DFT results

Within a learned potential, quasi-harmonic to first order, on a structure that the potential relaxed and DFT didn't, OsV13Sb2 in Fm-3, #202 is found to have a direction-averaged linear CTE at 300 K (MLIP) of 8.0 ×10⁻⁶ K⁻¹, a linear thermal expansivity α averaged over 300–1000 K with a machine-learned force field of 8.5 ×10⁻⁶ K⁻¹, a MLIP-predicted mode-averaged Gruneisen parameter at T = 300 K of 1.61, an α_V K_T (300 K, ML potential) of 4.26 MPa/K, a MLIP-predicted coefficient of thermal expansion α_a at 300 K of 8.0 ×10⁻⁶ K⁻¹ and a coefficient of thermal expansion in the b direction at 300 K calculated with a machine learning interatomic potential of 8.0 ×10⁻⁶ K⁻¹.

ScNbSnB2 in P3m1 was studied in a learned potential, quasi-harmonic to first order, on a structure that the potential relaxed and DFT didn't, where its direction-averaged linear CTE at 300 K (MLIP) equals 7.1 ×10⁻⁶ K⁻¹, its linear thermal expansivity α averaged over 300–1000 K with a machine-learned force field equals 8.3 ×10⁻⁶ K⁻¹, its MLIP-predicted mode-averaged Gruneisen parameter at T = 300 K equals 1.45, its α_V K_T (300 K, ML potential) equals 3.31 MPa/K, its MLIP-predicted coefficient of thermal expansion α_a at 300 K equals 7.0 ×10⁻⁶ K⁻¹ and its coefficient of thermal expansion in the b direction at 300 K calculated with a machine learning interatomic potential equals 7.0 ×10⁻⁶ K⁻¹.

NiDy2As2 in P6_3/mmc, #194 was studied in PET-OMat, quasi-harmonic to first order (on a structure that the potential relaxed and DFT didn't), where its direction-averaged linear CTE at 300 K (MLIP) equals 9.1 ×10⁻⁶ K⁻¹, its linear thermal expansivity α averaged over 300–1000 K with a machine-learned force field equals 9.5 ×10⁻⁶ K⁻¹, its MLIP-predicted mode-averaged Gruneisen parameter at T = 300 K equals 1.32, its MLIP-predicted coefficient of thermal expansion α_a at 300 K equals 17.0 ×10⁻⁶ K⁻¹, its coefficient of thermal expansion in the b direction at 300 K calculated with a machine learning interatomic potential equals 17.0 ×10⁻⁶ K⁻¹ and its thermal expansion coefficient along the c axis at 300 K from a machine-learned potential equals -6.5 ×10⁻⁶ K⁻¹.

BeCo2Si in Fm-3m, #225 was studied in a learned potential, quasi-harmonic to first order, on a structure that the potential relaxed and DFT didn't, where its direction-averaged linear CTE at 300 K (MLIP) equals 9.2 ×10⁻⁶ K⁻¹, its linear thermal expansivity α averaged over 300–1000 K with a machine-learned force field equals 10.6 ×10⁻⁶ K⁻¹, its MLIP-predicted mode-averaged Gruneisen parameter at T = 300 K equals 1.73, its α_V K_T (300 K, ML potential) equals 6.12 MPa/K, its MLIP-predicted coefficient of thermal expansion α_a at 300 K equals 9.2 ×10⁻⁶ K⁻¹ and its coefficient of thermal expansion in the b direction at 300 K calculated with a machine learning interatomic potential equals 9.2 ×10⁻⁶ K⁻¹.

Within PET-OMAD, quasi-harmonic to first order (on a structure that the potential relaxed and DFT didn't), AlNbRu2 in Fm-3m, #225 is found to have a direction-averaged linear CTE at 300 K (MLIP) of 6.5 ×10⁻⁶ K⁻¹, a linear thermal expansivity α averaged over 300–1000 K with a machine-learned force field of 7.0 ×10⁻⁶ K⁻¹, a MLIP-predicted mode-averaged Gruneisen parameter at T = 300 K of 1.70, a MLIP-predicted coefficient of thermal expansion α_a at 300 K of 6.5 ×10⁻⁶ K⁻¹, a coefficient of thermal expansion in the b direction at 300 K calculated with a machine learning interatomic potential of 6.5 ×10⁻⁶ K⁻¹ and a thermal expansion coefficient along the c axis at 300 K from a machine-learned potential of 6.5 ×10⁻⁶ K⁻¹.

Within a learned potential, quasi-harmonic to first order, on a structure that the potential relaxed and DFT didn't, Hg2CuPdTm4 in P4/mmm, #123 is found to have a direction-averaged linear CTE at 300 K (MLIP) of 13.8 ×10⁻⁶ K⁻¹, a linear thermal expansivity α averaged over 300–1000 K with a machine-learned force field of 14.0 ×10⁻⁶ K⁻¹, a MLIP-predicted mode-averaged Gruneisen parameter at T = 300 K of 1.82, an α_V K_T (300 K, ML potential) of 3.40 MPa/K, a MLIP-predicted coefficient of thermal expansion α_a at 300 K of 13.7 ×10⁻⁶ K⁻¹ and a coefficient of thermal expansion in the b direction at 300 K calculated with a machine learning interatomic potential of 13.7 ×10⁻⁶ K⁻¹.

PbPd2Ho in Fm-3m, #225 was studied in a learned potential, quasi-harmonic to first order, on a structure that the potential relaxed and DFT didn't, where its direction-averaged linear CTE at 300 K (MLIP) equals 17.6 ×10⁻⁶ K⁻¹, its linear thermal expansivity α averaged over 300–1000 K with a machine-learned force field equals 17.8 ×10⁻⁶ K⁻¹, its MLIP-predicted mode-averaged Gruneisen parameter at T = 300 K equals 2.91, its α_V K_T (300 K, ML potential) equals 6.15 MPa/K, its MLIP-predicted coefficient of thermal expansion α_a at 300 K equals 17.6 ×10⁻⁶ K⁻¹ and its coefficient of thermal expansion in the b direction at 300 K calculated with a machine learning interatomic potential equals 17.6 ×10⁻⁶ K⁻¹.

Within a learned potential, quasi-harmonic to first order, on a structure that the potential relaxed and DFT didn't, Zr5BBi3 in P63/mcm is found to have a direction-averaged linear CTE at 300 K (MLIP) of 9.8 ×10⁻⁶ K⁻¹, a linear thermal expansivity α averaged over 300–1000 K with a machine-learned force field of 10.2 ×10⁻⁶ K⁻¹, a MLIP-predicted mode-averaged Gruneisen parameter at T = 300 K of 1.79, an α_V K_T (300 K, ML potential) of 3.31 MPa/K, a MLIP-predicted coefficient of thermal expansion α_a at 300 K of 8.7 ×10⁻⁶ K⁻¹ and a coefficient of thermal expansion in the b direction at 300 K calculated with a machine learning interatomic potential of 8.7 ×10⁻⁶ K⁻¹.

Within PET-OMAD, quasi-harmonic to first order (on a structure that the potential relaxed and DFT didn't), AgPdSr in Imm2, #44 is found to have a direction-averaged linear CTE at 300 K (MLIP) of 20.6 ×10⁻⁶ K⁻¹, a MLIP-predicted mode-averaged Gruneisen parameter at T = 300 K of 2.04, a MLIP-predicted coefficient of thermal expansion α_a at 300 K of 16.4 ×10⁻⁶ K⁻¹, a coefficient of thermal expansion in the b direction at 300 K calculated with a machine learning interatomic potential of 23.2 ×10⁻⁶ K⁻¹ and a thermal expansion coefficient along the c axis at 300 K from a machine-learned potential of 22.3 ×10⁻⁶ K⁻¹.

Within a learned potential, quasi-harmonic to first order, on a structure that the potential relaxed and DFT didn't, Nb2Ti3BP3 in P6_3/mcm, #193 is found to have a direction-averaged linear CTE at 300 K (MLIP) of 9.1 ×10⁻⁶ K⁻¹, a linear thermal expansivity α averaged over 300–1000 K with a machine-learned force field of 10.0 ×10⁻⁶ K⁻¹, a MLIP-predicted mode-averaged Gruneisen parameter at T = 300 K of 1.98, an α_V K_T (300 K, ML potential) of 5.13 MPa/K, a MLIP-predicted coefficient of thermal expansion α_a at 300 K of 5.6 ×10⁻⁶ K⁻¹ and a coefficient of thermal expansion in the b direction at 300 K calculated with a machine learning interatomic potential of 5.6 ×10⁻⁶ K⁻¹.

LuNd2C6 in I4/mmm, #139 was studied in a learned potential, quasi-harmonic to first order, on a structure that the potential relaxed and DFT didn't, where its direction-averaged linear CTE at 300 K (MLIP) equals 10.0 ×10⁻⁶ K⁻¹, its linear thermal expansivity α averaged over 300–1000 K with a machine-learned force field equals 11.1 ×10⁻⁶ K⁻¹, its MLIP-predicted mode-averaged Gruneisen parameter at T = 300 K equals 1.50, its α_V K_T (300 K, ML potential) equals 3.24 MPa/K, its MLIP-predicted coefficient of thermal expansion α_a at 300 K equals 13.7 ×10⁻⁶ K⁻¹ and its coefficient of thermal expansion in the b direction at 300 K calculated with a machine learning interatomic potential equals 13.7 ×10⁻⁶ K⁻¹.

OsTaSb in F-43m, #216 was studied in a learned potential, quasi-harmonic to first order, on a structure that the potential relaxed and DFT didn't, where its direction-averaged linear CTE at 300 K (MLIP) equals 5.1 ×10⁻⁶ K⁻¹, its linear thermal expansivity α averaged over 300–1000 K with a machine-learned force field equals 5.3 ×10⁻⁶ K⁻¹, its MLIP-predicted mode-averaged Gruneisen parameter at T = 300 K equals 1.57, its α_V K_T (300 K, ML potential) equals 3.14 MPa/K, its MLIP-predicted coefficient of thermal expansion α_a at 300 K equals 5.1 ×10⁻⁶ K⁻¹ and its coefficient of thermal expansion in the b direction at 300 K calculated with a machine learning interatomic potential equals 5.1 ×10⁻⁶ K⁻¹.

La2Ba2Sb3 in I2_13, #199 was studied in a learned potential, quasi-harmonic to first order, on a structure that the potential relaxed and DFT didn't, where its direction-averaged linear CTE at 300 K (MLIP) equals 12.5 ×10⁻⁶ K⁻¹, its linear thermal expansivity α averaged over 300–1000 K with a machine-learned force field equals 12.7 ×10⁻⁶ K⁻¹, its MLIP-predicted mode-averaged Gruneisen parameter at T = 300 K equals 1.54, its α_V K_T (300 K, ML potential) equals 1.79 MPa/K, its MLIP-predicted coefficient of thermal expansion α_a at 300 K equals 12.5 ×10⁻⁶ K⁻¹ and its coefficient of thermal expansion in the b direction at 300 K calculated with a machine learning interatomic potential equals 12.5 ×10⁻⁶ K⁻¹.

Hg3Au4 in R-3m, #166 was studied in PET-OMAD, quasi-harmonic to first order (on a structure that the potential relaxed and DFT didn't), where its direction-averaged linear CTE at 300 K (MLIP) equals 19.9 ×10⁻⁶ K⁻¹, its MLIP-predicted mode-averaged Gruneisen parameter at T = 300 K equals 2.91, its MLIP-predicted coefficient of thermal expansion α_a at 300 K equals 11.5 ×10⁻⁶ K⁻¹, its coefficient of thermal expansion in the b direction at 300 K calculated with a machine learning interatomic potential equals 11.5 ×10⁻⁶ K⁻¹ and its thermal expansion coefficient along the c axis at 300 K from a machine-learned potential equals 36.7 ×10⁻⁶ K⁻¹.

Au3Ba2Ge5 in P-4m2, #115 was studied in a learned potential, quasi-harmonic to first order, on a structure that the potential relaxed and DFT didn't, where its direction-averaged linear CTE at 300 K (MLIP) equals 15.0 ×10⁻⁶ K⁻¹, its MLIP-predicted mode-averaged Gruneisen parameter at T = 300 K equals 1.93, its α_V K_T (300 K, ML potential) equals 3.50 MPa/K, its MLIP-predicted coefficient of thermal expansion α_a at 300 K equals 13.3 ×10⁻⁶ K⁻¹, its coefficient of thermal expansion in the b direction at 300 K calculated with a machine learning interatomic potential equals 13.3 ×10⁻⁶ K⁻¹ and its thermal expansion coefficient along the c axis at 300 K from a machine-learned potential equals 18.5 ×10⁻⁶ K⁻¹.

Within a learned potential, quasi-harmonic to first order, on a structure that the potential relaxed and DFT didn't, Zr7Sn in P-6m2 is found to have a direction-averaged linear CTE at 300 K (MLIP) of 7.3 ×10⁻⁶ K⁻¹, a linear thermal expansivity α averaged over 300–1000 K with a machine-learned force field of 7.5 ×10⁻⁶ K⁻¹, a MLIP-predicted mode-averaged Gruneisen parameter at T = 300 K of 1.26, an α_V K_T (300 K, ML potential) of 2.24 MPa/K, a MLIP-predicted coefficient of thermal expansion α_a at 300 K of 7.0 ×10⁻⁶ K⁻¹ and a coefficient of thermal expansion in the b direction at 300 K calculated with a machine learning interatomic potential of 7.0 ×10⁻⁶ K⁻¹.